Simulation summary

At the MACE-MPA-0 (machine-learned potential) level, Cl_S (next to 2 Cd and 2 Mg) in Mg3Cd3S2Te4 (#1) (1 in 6) shows a substitutional energy of -0.18 eV. At the PBEsol level, Ni_Ag (site 3 of 5) in Ag5In3 (#156) (1 in 20) shows a substitutional energy of 1.03 eV.